Cr3W3B8 (space group P-1) was studied in DFT (PBEsol), where its mean distance from W to its 7 nearest neighbours equals 2.281 Å.